Simulation summary

- ordered In₀.₁₂₅Al₀.₈₇₅N (space group No. 8), potassium on the aluminum site, ordered compound, not a random alloy, Wyckoff site 2a, 4 × N at d_avg = 1.91 Å: HSE06 hybrid DFT (remark: a lower state may be missing) full width at half maximum of the emission band at 300 K for electron capture at charge -1 0.59 eV
- aqueous cleavage of the Si-C bond of Si(OH)3-CH=CH2 (a cluster model of a low-k film, as made or after a plasma) by HF, 3 extra explicit H2O, [etchant] = 1 M, direct, adduct-free alternative to the lowest pathway found: ωB97M-V/SMD//B3LYP-D4 (remark: this method missed its lab check) Gibbs free energy barrier at 25 °C (largest rise from the reactants or any preceding minimum) 150.8 kJ/mol
- amorphous In-Ga-Zn oxide (In:Ga:Zn = 4:2:3), O atom (bonded to 3 In and 1 Zn; 2.60 Å from the defect) at interstitial H (charge -1; as H on metal; nearest metals In at 1.8 Å, In at 2.0 Å, Ga at 2.1 Å, In at 2.6 Å and In at 3.5 Å): HSE06 on r²SCAN geometries (remark: such values missed their lab check; a learned potential made the glass; usually not the lowest form at this charge) ¹⁷O NMR quadrupolar coupling parameter C_Q 2.79 MHz
- 4H-silicon carbide (space group No. 186), arsenic on the silicon site next to a carbon self-interstitial, 4H polytype, -1 charge state, Si site with 4 C neighbors at 1.89–1.90 Å: r2SCAN meta-GGA (remark: such values missed their lab check) initial-state C 1s BE shift vs. pristine bulk (one atom, 3.3 Å from defect center) -0.71 eV, initial-state C 1s BE shift vs. pristine bulk (one atom, 4.4 Å from defect center) -0.78 eV, initial-state C 1s BE shift vs. pristine bulk (one atom, 4.5 Å from defect center) -0.71 eV
- SiO₂-covered Si(111), Si atom (bonded to 3 O at 1.61 to 1.65 Å and 1 Si at 2.45 Å; 1.2 Å from the defect's centre; 5.4 Å into the amorphous SiO2 from the interface) at an O vacancy (charge 0; 5.6 Å into the amorphous SiO2 from the interface) in a stack: PBEsol ΔSCF on HSE06 geometries (remark: atoms' shifts narrowly missed their lab check; one small model of the interface; the frozen core made Si's shifts 12% too large in test molecules; includes this model's interface dipole) Si 2p BE shift (zero at the mean line inside defect-free Si) 3.14 eV, initial-state Si 2p CLS vs. the mean line of the defect-free Si interior 1.28 eV, final-state shift ΔEFS(Si 2p) from the mean line inside defect-free Si 1.86 eV
- adsorbate-free Mo (110) facet, Cl atom (bonded to 3 Mo of the surface; one of 2 alike) of reacted SOCl2 (split into S (on Mo), O (on Mo) and 2 × Cl (on Mo)), θ = 0.89 nm⁻²: PBEsol ΔSCF on r²SCAN+rVV10 geometries (remark: other products may be lower) Cl 2p3/2 BE (vs. EF, one-point calibration to experiment) 199.41 eV
- gas-phase dissociative electron attachment e⁻ + TiMeF → TiMe⁻ + F: B2GP-PLYP-D3(BJ)//ωB97X-D3(BJ) (remark: not checked against measurements) thermochemical threshold at 0 K 5.72 eV
- PtF3 adsorbed on Si-terminated PtSi(011) (axes b < a < c): detailed balance with unit sticking on r²SCAN+rVV10//rev-vdW-DF2 (remark: the same calculation in rev-vdW-DF2 missed its lab check on binding energies; some starts fell apart, so it may be short-lived) desorption rate constant at 200 °C, log10(k/s⁻¹) -42.7, desorption rate constant at 300 °C, log10(k/s⁻¹) -32.2, desorption rate constant at 400 °C, log10(k/s⁻¹) -24.8
- rupture of the Si–N bond of Si(NH₂)₃-NHSiH₃ (a molecular model of silicon nitride) by the OH⁻ anion together with the N(CH₃)₄⁺ cation in water, reactants plus 3 explicit H2O, preformed etchant complex conc. 1 M, associative mechanism: ωB97M-V/C-PCM//B3LYP-D4 (remark: this method missed its lab check; the change with temperature is unreliable; ωB97M-V's Si-N barriers are far below those from measured etch rates) log10(k_Eyring/s⁻¹) per bond at 80 °C with 1 mol/L pre-associated etchant -0.8
- amorphous In-Ga-Zn oxide (In:Ga:Zn = 1:3:2), O atom (bonded to 2 Ga and 1 Zn; 3.51 Å from the defect) at an O vacancy holding one H (charge -1; as H on metal; the missing O was bonded to 3 Ga; nearest metals Ga at 1.6 Å, Ga at 1.8 Å, Ga at 2.1 Å, Ga at 3.4 Å and Ga at 3.6 Å): r2SCAN meta-GGA (remark: such values missed their lab check; a learned potential made the glass; metals trap two of the electrons, and in HSE06 such forms are almost never as stable as charge +1) ¹⁷O NMR quadrupolar coupling parameter C_Q 4.13 MHz, EFG asymmetry parameter η 0.58
- cobalt aluminide (space group No. 221), free-standing 0.42 nm diameter [111] nanowire, 6 atoms/cell, cell formula Al₃Co₃: DFT (PBEsol) (remark: not checked against measurements) per-atom excess energy E_exc vs. bulk (0 K) 1.834 eV per atom, surface excess energy based on nominal area at 0 K 2.74 J m⁻²
- BuSH adsorbed on bare NiAl(110), undissociated, 1.08 molecules/nm²: vdW-DF2 (remark: the same calculation in r2SCAN+rVV10 missed its lab check) binding energy to the surface (negative if bound) -0.45 eV
- gas-phase dissociative electron attachment e⁻ + TaMeCl2 → TaCl2 + CH3⁻: CCSD(T)//ωB97X-D3(BJ) (remark: not checked against measurements; a ground state's spin is unsure) thermochemical threshold at 0 K 2.91 eV
- amorphous InGaZnO₄ (a-InGaZnO₄), O atom (bonded to 2 Ga and 1 Zn; 3.50 Å from the defect) at an O vacancy holding one H (charge +1; as H on metal; the missing O was bonded to 1 In and 3 Zn; nearest metals Zn at 1.8 Å, Zn at 2.0 Å, In at 2.2 Å, Zn at 2.6 Å and Ga at 3.3 Å): r2SCAN meta-GGA (remark: such values missed their lab check; a learned potential made the glass) ¹⁷O NMR quadrupolar coupling parameter C_Q 5.15 MHz, EFG asymmetry parameter η 0.07
- zinc-blende InP (space group F-43m), vacancy of P next to interstitial H, in its lowest form at each charge: DD-r²SCAN lowest eigenvalue of the elastic dipole tensor in charge state 0 (positive for lattice expansion) -11.2 eV, intermediate principal elastic dipole component, charge 0 (sign convention: positive = expansive) -8.6 eV, highest principal component of the elastic dipole tensor, P_max (charge state 0, positive for expansion of the host) 0.0 eV
- the second transition state in the aqueous cleavage of the Si-As bond of Si(OH)3-AsH2 (a cluster model of arsenic-doped silicon) by HF2⁻, 3 further explicit waters, etchant at 1 mol/L, associative path; at this point: Si-As breaks: ωB97M-V/SMD//B3LYP-D4 Si-As Wiberg bond order (bond to the leaving group) 0.26, IAO charge on the central Si atom 1.90 e, net atomic charge of the leaving As from IAO population analysis -0.62 e
- non-crystalline In–Ga–Zn oxide with [In]:[Ga]:[Zn] = 3:1:2, O atom (neighbours Zn at 1.90 Å (which has 4 O), In at 2.11 Å (4 O), In at 2.17 Å (6 O), In at 2.29 Å (5 O); 2.57 Å from the defect) at an O vacancy holding two H (charge 0; as two H on metals; the missing O was bonded to 2 In and 1 Ga; nearest metals Ga at 1.8 Å, In at 2.1 Å, In at 2.4 Å, Ga at 3.4 Å and Zn at 3.5 Å): HSE06 on r²SCAN geometries (remark: such values missed their lab check; a learned potential made the glass) ¹⁷O NMR quadrupolar coupling parameter C_Q 1.69 MHz, EFG asymmetry parameter η 0.54
- the gas-phase dissociative ionization e⁻ + InMe2(OAc) → InMe2 + OAc⁺ (rearranged) + 2 e⁻: r²SCAN-D4//ωB97X-D3(BJ) (remark: not checked against measurements) thermochemical threshold at 0 K 12.24 eV
- Mn substituting for Ru at the metastable form of the coincidence interface of RuAl(110) with O-terminated α-quartz SiO2(0001), one solute atom per 1.26 nm², matched at 10:6 surface cells, rotated by 0°, SiO2 strained by 1.1% and -1%: DFT (PBEsol) (remark: not checked against measurements; an idealized interface, with no sites tried inside the SiO2; the partner has distorted; the clean interface may be only metastable; the interface was relaxed in a higher electronic state) E_seg at the most stable segregation site, relative to a substitutional site in bulk RuAl (negative if bound) -1.49 eV
- amorphous Ga-Zn mixed oxide with a molar Ga-to-Zn ratio of 2:1, Ga atom (neighbours O at 1.89, 1.92, 1.94 and 2.03 Å; nearest metal Ga at 2.96 Å; 1.88 Å from the defect) with the most spin in its sphere at an O vacancy (charge +1; the missing O was bonded to 3 Ga; nearest metals Ga at 1.6 Å, Ga at 1.8 Å, Ga at 1.9 Å, Ga at 3.3 Å and Zn at 3.5 Å): HSE06 on r²SCAN geometries (remark: a learned potential made the glass; it may ionize in a larger cell; this form is never the stable one in HSE06) atomic s spin population ρs in the PAW sphere 0.076 electrons, p spin population ρp inside the atom's PAW sphere 0.064 electrons, on-site d spin population (PAW sphere) 0.017 electrons
- pseudomorphic Mo/Rh(110), 2 monolayers: r²SCAN+rVV10 (remark: the slab's magnetism may be an artefact) work function Φ 3.96 eV, minimum interatomic distance between the first monolayer and substrate Rh 2.63 Å, Bader charge per atom in the first layer 0.46 e, magnitude of the Hirshfeld spin moment per top-layer atom 0.02 Bohr magnetons, d-band center of the topmost atomic layer (EF = 0) -0.03 eV
- free-standing (011) slab of nonpolar orthorhombic (Pbcn) ZrO₂ with 8 cation layers, Miller indices referred to a 5.0 × 5.6 × 5.2 Å cell, 3 H₂O adsorbed per 38 Å² surface cell on each side: LDA on r²SCAN+rVV10 geometries (remark: the same calculation in r2SCAN+rVV10 missed its lab check; the Pbcn crystal isn't quite a minimum; rough, as the bare film leaves this phase) energy of adsorption on the initially bare film, per H₂O (negative when energetically favoured) -1.562 eV
- reaction CHNH2* → NH2* + CH* on Mo/Si-terminated tetragonal MoSi2(110): RPBE//rev-vdW-DF2 (remark: not checked against measurements) ΔE_rxn (species adsorbed separately) -1.31 eV
- the gas-phase dissociative electron attachment e⁻ + CoO(OH) → CoO + OH⁻: ωB97M-V//ωB97X-D3(BJ) (remark: not checked against measurements) thermochemical threshold at 0 K 2.10 eV